Calculations on the reaction cyclo[C(CH(CH3)2)CHCC(CH3)(O)CHCH]* → cyclo[C(CH(CH2)(CH3))CHCC(CH3)(O)CHCH]* + H* on Ru(10-15) with r²SCAN+rVV10//rev-vdW-DF2 (remark: not checked against measurements) yield a ΔEr (each adsorbed species calculated separately) of -0.42 eV.
Calculations on the elementary step CH3CHCHCH2* + * → CH2CHCHCH2* + H* on Mo(110) with r²SCAN+rVV10//rev-vdW-DF2 (remark: not checked against measurements) yield a ΔEr (each adsorbed species calculated separately) of -0.60 eV.